Calculated properties

Within r²SCAN, BaHfP2 in R-3m is found to have a volume of 24.6 Å³ per atom.